Calculated properties

- MnAg3S4 (I-42m), (100) surface, 14.0 Å film: LDA density of states within about 0.2 eV of the Fermi level 0.322 states/eV per atom, spin polarisation near the Fermi level 89.06 %, largest spin moment on one atom 2.316 μB
- PbPdF4 (I4/mcm), Fe substituting for Pd, 1 in 4: DD-RSH-CAM (remark: doubtful) calculated widest gap near the Fermi level 4.618 eV
- Y₂Rh₃Ge (R-3m), substitutional Si impurity at the Ge site (SiGe), 1 out of 4: r²SCAN density of states within about 0.4 eV of the Fermi level 0.499 states/eV per atom
- Sr₂SnI₆ (C2/m), two-dimensional structure, 1L nanosheet: HISS+SOC calculated smallest direct gap 3.440 eV, hole mass (harmonic mean over directions) 1.326 m_e